Calculations on Ni3InAs in #57 with DFT-r2SCAN yield a mean atomic volume of 14 Å^3/atom.